| Crystal | Symmetry | Method | Result |
|---|---|---|---|
| Ge32Sc15Sn | Cm, monoclinic | r²SCAN | shear modulus 44 GPa; Young's modulus 111 GPa |
| Hg8S15SeSr8 | P1, triclinic | r²SCAN | energy of formation -1.30 eV/atom |